Task: estimate the r2SCAN result for Sc2TaNbN4O2 in Pm.
Answer: enthalpy of formation -2.0 eV/atom

Task: estimate the PBEsol result for NbW5Mo in Fmm2.
Answer: V/N 16 Å3/atom

Task: estimate the PBEsol result for Ag2CdGeS3Te in Cm.
Answer: enthalpy of formation -0.3 eV/atom

Q: What does LDA give for VI5 in P-1 (P = 6 GPa)?
A: The magnetic moment per atom is 0.1 μB per atom.

Task: estimate the rVV10 result for C6HBr2N3O6 in C2 (remark: doubtful).
Answer: direction-averaged hole mass m_h (harmonic mean) 2.922 m_0

Q: What does GFN1-xTB (tight binding) give for WSSe in P3m1 (+1.5% biaxial strain in the (0001) plane) (remark: doubtful: it relaxed to a cell whose proportions differ from the given one's by over 8%)?
A: The direction-averaged hole mass m_h (harmonic mean) is 0.707 m_0, the strain energy is 5.438 meV/atom and the half-trace of the in-plane stress tensor (compression negative) is 3.185 GPa.

Q: What does r2SCAN give for GaAlPSb in P3m1?
A: The V/N is 25 Å3/atom.

Task: estimate the r2SCAN result for CaNi2Sb2 in P4/nmm.
Answer: V/N 20 Å3/atom